Crystal & Space group & Functional & Width of hyperbolic range [eV] & Mean interband ε2 from 800 to 2500 nm \\
\hline
LaYS2 & P4/mmm & DFT (r2SCAN) & 0.00 & 3.2 \\
Ba2Zn3Ge & Fmmm & DFT (r2SCAN) & 0.00 & 36 \\
Sc2PtAg & P4/mmm & DFT (r2SCAN) & 0.00 & 13 \\
LuAl & Pbcm & DFT (r2SCAN) & 0.00 & 44 \\